Compound & Symmetry & Case & Method & γ_surf [J/m^2] \\
\hline
(10-10) Ta2NbN3 surface & P-62c, No. 190 & 13.5 Å thick & DFT (PBEsol) & 3.45 \\